Computed values

amorphous In-Ga-Zn-O (In:Ga:Zn = 2:3:1), O atom (bonded to 2 Ga and 1 Zn; 2.38 Å from the defect) at an O vacancy (charge 0; the missing O was bonded to 2 In and 1 Ga; nearest metals Ga at 1.5 Å, In at 2.4 Å, In at 2.5 Å, Zn at 2.9 Å and Ga at 2.9 Å) / LAK on r2SCAN geometries (remark: such values missed their lab check; a learned potential made the glass) / ¹⁷O C_Q 4.88 MHz
Ru(0001), with a quarter layer of O in hcp hollows (2×2), C atom (bonded to 3 H and Hf) of intact adsorbed Hf(MeCp)2Me(OMe), coverage 0.57 per nm² / PBEsol ΔSCF on r2SCAN+rVV10 geometries (remark: its lab check passed, but had no case like this; at best metastable, as a reacted form is lower) / C 1s binding energy (referenced to the Fermi level, calibrated to one measured line) 282.67 eV
quartz (silica) (#154), substitutional Zr impurity at the Si site neighboring a substitutional S impurity at the O site, charge +3, C1 symmetry, local vibrational mode: the only one, mainly a stretch of O-S, in a phonon gap / r²SCAN (remark: its lab check passed, but had no case like this; may lie within the host's longitudinal optical band) / Δω$_{harm}$ (³²S → ³⁴S, defect S atom) -5.9 cm^-1
3C-gallium phosphide, P vacancy defect neighboring a substitutional Mg impurity at the Ga site, charge -3, spin 1/2, about Cs symmetry, nucleus: P with 4 Ga at 2.35 to 2.45 Å, 2.45 Å from the atom with the most spin, mean of 2 alike / PBEsol on HSE06 geometries / atomic spin population (Voronoi partitioning) 0.018 electrons
CH$_{3}$C(CH$_{2}$)NH$_{2}$ adsorbed on the (010) surface of NiSi with mixed Ni/Si termination (lattice parameters b < a < c) / RPBE//rev-vdW-DF2 (remark: the same calculation in rev-vdW-DF2 missed its lab check on binding energies) / ΔG$_{ads}$ (harmonic approximation, 200 °C, 10 Pa) 0.29 eV / ΔG$_{ads}$ (harmonic approximation, 300 °C, 10 Pa) 0.60 eV / ΔG$_{ads}$ (harmonic approximation, 400 °C, 10 Pa) 0.90 eV
reaction Ir(CH2CHCH2)3(g) → Ir(s) + CH2CCH2(g) + 3 C2H2(g) + 5/2 H2(g) / CCSD(T) with measured sublimation enthalpies / ΔH(298 K) of reaction 6.76 eV
rutile (titanium dioxide), substitutional Y impurity at the Ti site, charge 0, spin 1/2, about C1 symmetry, nucleus: O with 2 Ti at 1.89 to 1.90 Å and 1 Y at 2.18 Å, 2.67 Å from the atom with the most spin / HSE / ¹⁷O Fermi contact term -4.26 MHz / anisotropic ¹⁷O hyperfine coupling constant b (A∥ = a + 2b) -4.27 MHz / ¹⁷O nuclear quadrupole coupling e²Qq/h -1.71 MHz / η$_{EFG}$ 0.37 / atomic spin population (Voronoi partitioning) 0.023 electrons / integrated s spin density inside the atomic PAW sphere 0.001 electrons
Cu diffusion along the Σ11 (332)[1-10] symmetric tilt grain boundary in fcc Al / RPBE (remark: the same calculation in r2SCAN missed its lab check) / segregation energy, E$_{seg}$, with respect to the most stable bulk site in Al (negative for attraction) -0.37 eV
the aqueous reaction CH3COOH + Zr(OH)3(OZr(OH)3) → Zr(OH)3(OC(O)(CH3)) + Zr(OH)4, undissociated molecules at 1 mol/L in pure water, no explicit solvent / ωB97M-V/C-PCM//B3LYP-D4 (remark: checked against only a few measurements) / free-energy change ΔG from reactants to products at 25 °C 13.1 kJ mol⁻¹
N on Si's site near the interface of pseudomorphic Si0.75Ge0.25 on Si(001), 7.2 Å into the Si from interface 1, at a site bonded to 4 Si / HSE (remark: one site in one model) / total spin magnetic moment (q = 0) 1 μ_B / shortest bond distance from the N atom, to a neighbouring Si, charge state 0 1.835 Å / IAO atomic charge of N for the defect in charge state 0 -0.96 e / largest atomic Hirshfeld spin population, on Si, charge state 0 0.48 μ_B
clean Cu(111) surface, C atom (in CO; bonded to O, and to 3 Cu of the surface) of the adsorbed product of the step W(CO)6 → W(CO)5* + CO*, at a coverage of 1.14/nm² / RPBE ΔSCF on r2SCAN+rVV10 geometries (remark: its lab check passed, but had no case like this; the product may have lower forms) / C 1s binding energy (referenced to the Fermi level, calibrated to one measured line) 285.51 eV
beta-silicon nitride (#176), substitutional Ti impurity at the Si site neighboring a substitutional C impurity at the Si site, spin-polarized, total moment 1 μB at charge state -1 and 0 μB at charge state -2, not the lowest-energy structure but a metastable one at charge state -2 / r2SCAN + one-dimensional multiphonon theory with HSE06 coupling (remark: it has rearranged away from the named sites; a lower electronic state was found; one vibration describes it poorly; from an extrapolated curve; other routes probably dominate; such values missed their lab check badly, and real capture can be far faster) / σ$_{p}$(T = 300 K) for direct multiphonon capture of a hole at a defect of charge -2 2.7e-22 cm²
reaction Rh(CH2CHCHCH2)(Cp)* → Rh(cyclo[CCHCHCHCH])(CH2CHCHCH2)* + H* on Rh(111) precovered with 10.2 O per nm², cell cross-section 1.57 nm^2 / harmonic transition-state theory on r2SCAN+rVV10//rev-vdW-DF2 (remark: the same calculation in rev-vdW-DF2 missed its lab check on clean surfaces' barriers; only an estimate, as no saddle converged; the slab's lower magnetic state isn't used; may be too fast, as any rise to the separated fragments isn't counted) / common logarithm of the reaction probability per surface collision from the gas phase at 300 °C, layer blocking not included 0.0
amorphous In-Ga-Zn-O (In:Ga:Zn = 5:1:3), Zn atom (bonded to 5 O; 3.66 Å from the defect) at an O vacancy holding one H (charge +1; as H on metal; the missing O was bonded to 1 In, 1 Ga and 1 Zn; nearest metals Ga at 1.7 Å, Zn at 1.8 Å, In at 2.3 Å, Zn at 3.4 Å and In at 3.5 Å) / LAK on r2SCAN geometries (remark: such values missed their lab check; a learned potential made the glass) / zinc-67 quadrupolar coupling C_Q 21.0 MHz
NaCl-type MgO supercell (16 f.u.) with 1 Nb and 3 Li substituting for Mg, lowest arrangement found, stress-free, space group Fmm2, pseudocubic axes a ≤ b ≤ c, single domain at 0 K and fixed strain / LDA (remark: the same calculation in r2SCAN+rVV10 missed its lab check; r2SCAN+rVV10 misses the rise in permittivity seen in real (Be,Mg)O films) / avg. static dielectric constant κ 13.1 / ε$_{s}$ along a 12.8 / ε$_{b}$(0) 13.2 / c-axis static κ 13.2
alpha-gallium oxide, substitutional N impurity at the O site, defect charge +5, off-center N resembling an interstitial next to a vacancy, scattering by free carriers excluded, 1e20 defects per cm³, mean over crystal directions / PBEsol (partly with r2SCAN force constants) + T-matrix and Boltzmann transport (remark: the same calculation in r2SCAN missed its lab check on dopants that give free carriers; the defect's scattering is probably a little low) / lattice thermal conductivity κ$_{L}$ at 300 K including only the force-constant perturbation of the defect 9.70 W/m-K
La$_{2}$Hf$_{2}$O$_{7}$ glass, reaction Hf-O + HF → Hf-F + H-O of one molecule with one Hf-O bond, at one 2.27 Å bond between the attacked Hf (bonded to 6 O) and the leaving O (bonded to 2 Hf and 2 La, at 90°, 97° and 171° to the bond), selected for its low transition state / r2SCAN on r2SCAN+rVV10 geometries (remark: the same calculation in r2SCAN+rVV10 missed its lab check on reaction energies; a learned potential made the glass; other bonds change too; the search is unsure in glasses with a metal; the molecule falls apart with no barrier; the attacked bond doesn't fully break) / reaction energy relative to the gas-phase molecule and the pristine glass (negative = exothermic) -1.47 eV
bilayer of α-In2Se3-type Al2Se3 (fourfold side up) on α-In2Se3-type Al2Se3 (fourfold side down) in AbBcA CaBbC stacking, bottom-up stacking notation, uppercase anions / rev-vdW-DF2 (remark: not checked against measurements) / energy of the valence band top measured from the vacuum level above -4.854 eV / CB edge position vs. top vacuum level -3.309 eV
HfN (hafnium nitride) (#225), C replacing N at the metal-centered coherent twin boundary (cations on the twin plane), (111), / r²SCAN / net atomic charge of C from Bader analysis, site nearest the fault plane -2.24 e / nearest-neighbour distance of C at the site closest to the fault plane 2.213 Å / net atomic charge of C from Bader analysis, far from the fault -2.32 e / nearest-neighbor distance of C far from the fault 2.239 Å / relaxation volume Ω$_{rel}$ in the bulk-like region distant from the fault 1.8 Å3
clean (110) surface of GaAs, surface As atom (bonded to H and 3 Ga; 0.4 Å below the adsorbate-free surface's top heavy atom) beside the adsorbed product of the step H2 → H* + H* (H2 dissociates at a bond to H), at a coverage of 0.74/nm² / HSE06 ΔSCF on r2SCAN+rVV10 geometries (remark: its lab check passed, but had no case like this; the product may have lower forms) / As 3d5/2 binding energy shift relative to the substrate peak 0.68 eV
(110)-oriented silicon in which every top surface atom carries one H atom, etch step (*Si)(*SiH)2Si• + COF2(g) → (*Si)(*SiH)2SiF + COF(g) (the dangling bond taking F from COF2), supercell cross-section 1.25 nm² / r2SCAN+rVV10 (remark: its k-points omit Γ, so the gap may be too wide) / calculated band gap of the thin slab before the reaction step, including surface states 1.21 eV / calculated thin-slab band gap including surface states at the transition state 0.90 eV / calculated HOMO–LUMO gap of the thin slab after the step (including surface states, any gaseous product removed) 2.08 eV
shorted PbZr$_{0.5}$Ti$_{0.5}$O$_{3}$-based FeCAP (P4mm phase, (001) orientation) with Rh(001) electrodes, 17 cation planes (monodomain), PbO termination, ordered alloy, fcc rhodium electrodes strained to the film / LDA on r2SCAN+rVV10 geometries (remark: the same calculation in HSE06 missed its lab check; the electrode is strained by up to 6.0%; an interface reacted) / E$_{C}$ − E$_{F}$ at the interface that the polarisation points away from 0.97 eV / electron Schottky barrier height with polarization pointing toward the interface 0.99 eV / Schottky barrier for holes Φ$_{Bp}$ (P away from the contact) 1.36 eV / hole SBH at the interface on the head side of the polarization vector 1.34 eV
lone B atom on free-standing monolayer h-BN with a four-atom defect hole consisting of one N site and its three neighbouring sites, atom at the site where it lands / RPBE-D3(0) on r2SCAN+rVV10 geometries (remark: bonds of the sheet break open) / total magnetic moment μ$_{tot}$ (spin contribution) 1 μ_B
Al-terminated θ-CuAl$_{2}$(001)/Ta-terminated TaN(0001) (WC type) coincidence interface with Si on the Cu site, most stable solute position, Γ = 1/1.08 atoms/nm², 3:15 interface supercell, twisted by 15°, TaN lattice strained 0.1% and -3.7% / r²SCAN (remark: an idealized interface, with no sites tried inside the TaN) / solute-to-nearest-Cu distance for the Si solute 2.36 Å / solute-to-nearest-Al distance for the Si solute 2.53 Å / Bader charge of the Si solute -1.68 e / silicon solute atomic volume from Voronoi analysis 15.1 Å3